Within HSE, the point defect Ni(Zr) in monoclinic zirconia (charge +2, spin 1, about C1 symmetry, nucleus: O with 1 Ni at 1.86 Å and 2 Zr at 2.11 to 2.17 Å, 2.59 Å from the atom with the most spin) (remark: a lower, rearranged state exists) is found to have a Np↑ − Np↓ in the atom's PAW sphere of 0.026 electrons.
gaseous InHMe (name: hydrido(methyl)indium) was studied in binary-encounter-Bethe (BEB) theory on G0W0 levels//ωB97X-D3(BJ) (remark: this method missed its lab check), where its peak value of the total electron ionisation cross-section Q_ion equals 8.63 Å².
The Si(Hf)–Si(Hf) complex in monoclinic hafnium oxide (P2_1/c) (net spin moment: 1 μB for charge -1, 0 μB for charge -2) was studied in DD-r2SCAN + one-dimensional multiphonon theory with HSE06 coupling (remark: one charge is never the lowest (negative U); such values missed their lab check badly, and real capture can be far faster), where its electron capture cross-section σn at 300 K via direct multiphonon emission, defect charge q = -1 before capture equals 1.3e-16 cm².
Within r2SCAN+rVV10 on rev-vdW-DF2 geometries, an ordered monolayer of the phosphonic acid C10H6F17O3P (R-PO(OH)2 → RPO3H* + H*, R = 1H,1H,2H,2H-perfluorodecyl, H* on a surface anion) on bare GaN(10-10) (2.03 molecules per nm², 1 per cell) (remark: not checked against measurements; protons moved, so the layer isn't quite the equation's product) is found to have a ΔE_rxn per molecule (vs uncoated surface + gas, negative if favourable) of -6.37 eV.
The reaction Si(OEt)4 → Si(OEt)3* + OEt* (dissociative adsorption) on unpassivated TiN(100) surface (slab model with a 1.16 nm² lateral cell) was studied in r2SCAN+rVV10 (remark: crowded by its periodic images), where its ZPE(TS) − ZPE(adsorbed state) equals -0.05 eV and its zero-point vibrational energy (ZPVE) correction to the TS energy, relative to the separated reactants equals -0.04 eV.
An In atom (bonded to 6 O at 2.03 to 2.28 Å) in amorphous oxide of In and Ga in the atomic ratio 2:1 (defect-free, melt-quenched sample 8) was studied in LAK on r2SCAN geometries (remark: such values missed their lab check, which had only other elements; a learned potential made the glass), where its ¹¹⁵In quadrupole coupling C_Q (eQV_zz/h) equals -239 MHz.
Within r2SCAN+rVV10, the etch reaction Ni(s) + 2 CH3COOH(g) → Ni(CH3COO)2(g) + H2(g) of bulk Ni (Fm-3m) (remark: a structure isn't fully relaxed; another spin state is close in energy) is found to have a total reaction energy per atom removed of 1.25 eV.
Within r²SCAN, the substitutional Mg-Mg pair on Cu sites in copper (Fm-3m) (108-site supercell, pair separation 3.54 Å, lattice-site separation 3.57 Å, 4 common host neighbors) (remark: this method missed its lab check on indium's pairs in Cu and Ag) is found to have a binding energy (positive for attraction) of 0.038 eV.
H-precovered Mo(110) (10.7 H per nm²) with adsorbed MoBr4 (slab area 1.12 × 10⁻¹⁴ cm² per cell) was studied in optB88-vdW//rev-vdW-DF2 (remark: the same calculation in rev-vdW-DF2 missed its lab check on clean surfaces; it may split as it lands; an adsorbed state may be short-lived), where its coverage-induced change in adsorption energy from the clean surface (positive if weaker) equals 1.39 eV.
The point defect Al(Si) in ruthenium monosilicide (Pm-3m) (element-rich limits at μi = μi(pure element) or where a vacancy formation energy reaches zero, other compounds neglected) was studied in r²SCAN (remark: not checked against measurements), where its solution energy of Al under Ru-rich conditions, relative to bulk Al equals -1.16 eV and its solution energy of Al under Si-rich conditions, relative to bulk Al equals -0.89 eV.
Within r²SCAN, the N(O)–V(O) complex in alpha-alumina (R-3c) (net spin moment: 0 μB for charge +3, 1 μB for charge +2, metastable defect configuration for charge +2) (remark: it has rearranged away from the named sites; from an extrapolated curve; such values missed their lab check) is found to have a ΔE_rel at q = +3, initial geometry q = +2 of 2.08 eV.
Within r²SCAN, the N(O)–V(O) complex in zircon-type hafnium silicate (C1 geometry, q = +3) is found to have a d(N–O) at the defect of 1.567 Å and a total spin moment m_spin of 0 Bohr magnetons.
Within r2SCAN+rVV10, the reaction Ca* + F* + Zn(C2H5)2(g) → Ca(C2H5)* + ZnF(C2H5)(g) at a top Ca atom (originally bonded to 7 F) on (111) facet of CaF2 (periodic surface cell, 1.52 nm² in area) (remark: not checked against measurements) is found to have a reaction energy of ligand uptake of 2.02 eV.
An S atom (in C2H5S; bonded to C, and to 2 Y of the surface) of reacted EtSH (split into C2H5S (on Y) and H (on O)) on hydroxylated bixbyite Y2O3(111) surface with 3.1 bridging OH groups per nm² (adsorbate coverage of 0.52 per nm²) was studied in r2SCAN on r2SCAN+rVV10 geometries (remark: other products may be lower), where its ground-state Bader charge of S equals -0.74 e, its Bader charge on core-ionised S, counting the hole's positive charge equals -0.38 e and its screening electrons gained by the adsorbate with the core hole (Bader count, which overstates charge transfer) equals 0.23.
The reaction Co* + 2 F* + 2 CH4(g) → Co vacancy + Co(CH3)2(g) + 2 HF(g) at a top Co atom (originally bonded to 5 F) on (110) facet of CoF2 (periodic surface cell, 1.25 nm² in area) was studied in RPBE//r2SCAN+rVV10 (remark: r2SCAN+rVV10 missed its lab check on which materials etch; its electronic state is in doubt), where its total reaction energy per atom removed equals 4.80 eV.
The reaction O-H* + AlMe3 → O-AlMe2* + CH4 (first ligand exchange) on 4H-SiC(0001), with one OH on each top Si atom (simulation box cross-sectional area: 0.98 nm2) was studied in r2SCAN+rVV10 (remark: this method missed its lab check on barriers; a lower path may exist; on the hexagonally stacked one of this polytype's two terraces), where its intrinsic activation energy (adsorbed state to transition state) equals 0.47 eV, its ETS relative to the separated reactants equals -0.37 eV, its ΔE‡_rev (adsorbed products → TS) equals 2.24 eV and its overall Ea (max. rise from any state to a later state, incl. desorption) equals 0.47 eV.
Within HSE06-D3(BJ)//r2SCAN+rVV10, the reaction O-H* + O-Ni(iPr-amd)* → (O)2Ni* + HiPr-amd (later ligand exchange; following O-H* + Ni(iPr-amd)2 → O-Ni(iPr-amd)* + HiPr-amd; the grafted Ni is bonded to one O of the surface; iPr-amd = N,N'-diisopropylacetamidinato) on amorphous SiO2 surface bearing 4.1 OH groups per nm² (slab model with a 1.45 nm² lateral cell) (remark: not checked against measurements; one patch of a glass that a learned potential made) is found to have a reaction energy to the separated products at the best site found of 2.07 eV.
Within r²SCAN, an O atom (bonded to 3 In; 3.60 Å from the defect) at an O vacancy (charge 0; the missing O was bonded to 2 In and 2 Zn; nearest metals In at 1.8 Å, In at 1.9 Å, Zn at 2.0 Å, Zn at 2.6 Å and Ga at 3.7 Å) in a-In–Ga–Zn–O with cation ratio In:Ga:Zn = 5:1:6 (remark: not checked against measurements; a learned potential made the glass; with the core hole its sign may differ) is found to have an initial-state O 1s core-level shift (CLS) from the mean O binding energy in the defect-free film of -0.86 eV and an initial-state oxygen 1s core-electron binding energy minus that of the same atom without the defect of -0.34 eV.
an extra Sb atom in hydrogenated amorphous silicon, with 10% H (charge +1, mean over cells) was studied in PBEsol on r2SCAN geometries (remark: not checked against measurements; a learned potential made the glass; charge or spin leaves the guest in some cells; a saddle is unconfirmed; a lower path may be missing; the glass settles at the lowest site, which raises the barrier), where its barrier for 10 Å migration out of its deepest site equals 2.56 eV.
An O atom (bonded to 1 In and 3 Zn at 1.92 to 2.13 Å) in amorphous In-Zn oxide (In:Zn = 1:3) (defect-free, quenched sample 7) was studied in LAK on r2SCAN geometries (remark: such values missed their lab check; a learned potential made the glass), where its ¹⁷O NMR quadrupolar coupling parameter C_Q equals -1.80 MHz.
Within ωB97X-D3(BJ), the transition state of the gas-phase ligand exchange Cu(dmap)2 + Al(CH3)3 → Cu(dmap)(CH3) + Al(dmap)(CH3)2 (doublet path; dmap: 1-dimethylamino-2-propoxide) is found to have an imaginary frequency magnitude of 120 cm-1, a Cu–Al distance for the extra bond between the two reactants of 2.45 Å, a Mayer bond index of the additional Cu–Al bond joining the two reactants of 0.21, a Cu–C distance for the extra bond between the two reactants of 2.60 Å, a Mayer bond index of the additional Cu–C bond joining the two reactants of 0.18 and an overall charge on the first reactant's atoms by Hirshfeld (stockholder) partitioning of 0.26 e.
Within HSE, interstitially incorporated B close to where the SiO2 film meets the Si(001) substrate in model 2 (0.6 Å into the Si from interface 1, bonded to 2 O + 1 Si at charge +1, bonded to 2 O + 1 Si at charge -1) (remark: one site in one model; includes a wider rearrangement of the stack; not converged with the cell's size; this method missed its lab check) is found to have a vertical charge transition level above the Si VBM (charge +1 → 0) of 0.53 eV, an energy gained by relaxing the defect in charge state 0 from the geometry of charge state +1 of 0.18 eV, a vertical charge transition level above the Si VBM (charge 0 → +1) of 0.11 eV, an energy gained by relaxing the defect in charge state +1 from the geometry of charge state 0 of 0.24 eV and a configuration coordinate displacement ΔQ for the +1/0 transition of 2.5 amu^½ Å.
Within ωB97M-V/SMD//B3LYP-D4, aqueous OH⁻ etching of the Si–Si bond in SiF3-SiH2PH2, a cluster model of P-doped Si (3 additional explicit H₂O, etchant at 1 mol L⁻¹, associative reaction path) (remark: this method missed its lab check; in ωB97M-V/SMD it lies below a neighboring minimum, so is no barrier from that side) is found to have a ΔG(TS3, 2 H transfers) vs. separated reactants at 25 °C of -15.8 kJ/mol.
Within r²SCAN, a Ga atom (bonded to 4 O; 2.86 Å from the defect) at interstitial H (charge +1; as a hydroxyl; nearest metals Ga at 2.3 Å, Ga at 2.5 Å, Ga at 2.5 Å, Ga at 2.9 Å and Zn at 3.0 Å) in a-In–Ga–Zn–O with cation ratio In:Ga:Zn = 2:3:1 (remark: not checked against measurements; a learned potential made the glass; includes a lasting rearrangement of the glass; without the cell's charged background, about 0.2 eV higher per unit of positive charge; with the core hole its sign may differ) is found to have an initial-state Ga 1s core-level shift (CLS) from the mean Ga binding energy in the defect-free film of 0.23 eV and an initial-state gallium 1s core-electron binding energy minus that of the same atom without the defect of -0.01 eV.